{"compound": "C4CrTi2V", "space_group": "C2/m", "system": "ε_biax = +0.8% in the (100) plane", "method": "PBEsol", "density of states N(E) averaged over approximately EF ± 0.2 eV [states/eV per atom]": 0.476, "elastic strain energy [meV/atom]": 2.225, "mean biaxial stress (tension positive) [GPa]": 4.772}
{"compound": "B2 FeSi", "method": "PBEsol", "remark": "doubtful", "density of states N(E) averaged over approximately EF ± 0.2 eV [states/eV per atom]": 0.237}
{"compound": "ordered Sn0.5Ge1.5Pb", "space_group": "I-4m2", "system": "+3% axial strain in the [100] direction", "method": "PBEsol", "density of states N(E) averaged over approximately EF ± 0.2 eV [states/eV per atom]": 0.142, "elastic strain energy [meV/atom]": 4.694, "uniaxial stress (tension positive) [GPa]": 1.684}
{"compound": "ordered ReSe0.5Te1.5", "space_group": "P3m1", "method": "rev-vdW-DF2", "density of states N(E) averaged over approximately EF ± 0.2 eV [states/eV per atom]": 0.976, "spin polarisation in the vicinity of the Fermi level [%]": 8.17, "maximum local spin moment [μB]": 0.386}
{"compound": "CS2Sn2", "space_group": "I4/mmm", "method": "r²SCAN+D3(BJ)", "density of states N(E) averaged over approximately EF ± 0.2 eV [states/eV per atom]": 0.260}
{"compound": "NbSSe", "system": "two-dimensional (2D) nanosheet, in-plane uniaxial ε = +1.5%, ⊥ shortest lattice translation, other dimensions kept constant", "method": "RPBE+SOC", "density of states N(E) averaged over approximately EF ± 0.2 eV [states/eV per atom]": 0.946}
{"compound": "Cl2P2ScTa", "space_group": "P-6m2", "method": "r²SCAN+D3(BJ)", "density of states N(E) averaged over approximately EF ± 0.2 eV [states/eV per atom]": 0.554}
{"compound": "NiSi2", "space_group": "Fm-3m", "method": "PBEsol", "density of states N(E) averaged over approximately EF ± 0.2 eV [states/eV per atom]": 0.294, "average Fermi velocity [10⁵ m/s]": 6.663}